DFT results

We ran r2SCAN+rVV10 on the band of the symmetric C-H stretch of CH3 bonded to Al (4 modes per cell) at the reacting site after the step O-SiMe3* + Al2Me6 → O-Al2Me5* + SiMe4 (earlier: SiMe3(NMe2) binds at O-H and loses NMe2 as HNMe2) on hydroxylated α-cristobalite SiO<sub>2</sub>(101) (single silanols, 4.9 OH/nm²) (1.6 nm² cell) (remark: such values missed their lab check in r2SCAN+rVV10; the product may have lower forms) and found that its lowest harmonic frequency in the band is 2979 cm⁻¹ and its highest harmonic normal-mode frequency within the band is 2995 cm⁻¹. When the band of the rock of CH3 bonded to Si (the highest in wavenumber of 3 such; 3 modes per cell) at the reacting site after the step SiMe3(NMe2) → SiMe3* + NMe2* on clean (111) surface of copper (0.9 nm² cell) is calculated with r2SCAN+rVV10 (remark: such values missed their lab check in r2SCAN+rVV10; the product may have lower forms), the lowest harmonic frequency in the band is 831 cm⁻¹ and the highest harmonic normal-mode frequency within the band is 848 cm⁻¹.